crystal & system & theory & remark & E_mix (reference: SiSSe and SnSSe sheets of the same type) [meV per atom] \\
\hline
SnSi3S4Se4 & sheet & r2SCAN & doubtful: the cell and its end members may not have kept one structure & 45.63 \\